Simulation summary

According to r2SCAN+rVV10, an isolated slab with 6 metal-atom layers built from bulk ferroelectric Pca21 Hf0.5Zr0.5O2 in the (101) orientation (polar axis along c, alternating Hf and Zr planes, 3 H2O adsorbed on each surface and 1 H⁺ transferred from the positive to the negative surface per 37 Å² cell) (remark: not checked against measurements; the bare film is only metastable; sensitive to the arrangement of H) has a change in ionisation energy from the bare film (from the bulk band edge, mean of both faces) of -0.83 eV.
At the r2SCAN+rVV10 level, an isolated slab with 8 metal-atom layers built from bulk ferroelectric Pca21 ZrO2 in the (101) orientation (polar axis: c, adsorbate: O as peroxide, atoms added per face per cell: 3, cell area: 37 Å²) (remark: not checked against measurements; the bare film is only metastable) shows a change in ionisation energy from the bare film (from the bulk band edge, mean of both faces) of 1.26 eV.